monoclinic H2CdGeO4 in Pm, #6, -2% biaxial strain in the (001) plane | HSE06@PBE | theoretical bandgap energy 3.12 eV
orthorhombic Li2HOCl in Pnma, #62 | HSE06@PBE | theoretical bandgap energy 6.97 eV
WReO6 in P4/mmm, +3% uniaxial strain along [001], other dimensions held | AM05 | theoretical bandgap energy 0.00 eV
rhombohedral Al2AsBi in R3m, #160 | HSEsol | theoretical bandgap energy 0.26 eV